formula & case & functional & remark & log₁₀(D / cm² s⁻¹) in charge state +1 at 100 °C & log₁₀(D / cm² s⁻¹) in charge state +1 at 200 °C & log₁₀(D / cm² s⁻¹) in charge state +1 at 300 °C & log₁₀(D / cm² s⁻¹) in charge state +1 at 400 °C \\
\hline
interstitial H in amorphous InGaZnO4 of low density (5.24 g/cm³) & 168-atom sample no. 1 & r²SCAN + transition-state theory & a learned potential made the glass; the activation energy is too high, to judge by measurements & -19.3 & -15.5 & -13.0 & -11.3 \\